formula & space group & functional & result \\
\hline
PaPuS$_3$ & #62 & r²SCAN & saturation magnetization 0.72 T; spin polarisation P(E$_F$) 81 % \\
YSc$_5$In$_3$ & #193 & r²SCAN & saturation magnetization 0.15 T; spin polarisation P(E$_F$) 77 % \\
Na3CoF7 & Cm & r2SCAN+U & saturation magnetization 0.084 T \\
Zr$_2$CoZn$_3$ & #166 & r²SCAN & saturation magnetization 0.027 T; spin polarisation P(E$_F$) 1 % \\